DFT results

one adsorbed C atom on an Mo(110) substrate by r²SCAN+rVV10 => shortest distance to an Mo atom at the transition state of the lowest-barrier hop 1.92 Å, height h at the TS of the most favorable hop, above the top atom of the clean surface 1.28 Å, Bader charge at the transition state for the most favourable hop -1.06 e, magnitude of the adatom's Hirshfeld spin moment at the transition state of the lowest-barrier hop 0.00 μ_B